First-principles data

## underdense amorphous InGaZnO4 of density 5.24 g/cm³, In atom (bonded to 5 O; 3.57 Å from the defect) at an O vacancy holding one H (charge -1; as H on metal; the missing O was bonded to 1 In, 1 Ga and 1 Zn; nearest metals Zn at 1.6 Å, Ga at 2.1 Å, In at 2.7 Å, In at 3.6 Å and In at 3.7 Å)
HSE06 on r2SCAN geometries results
remark: such values missed their lab check, which had only other elements; a learned potential made the glass; metals trap two of the electrons, and in HSE06 such forms are almost never as stable as charge +1; includes a lasting rearrangement of the glass; the sign means little, as η is near 1
C_Q(¹¹⁵In): -164 MHz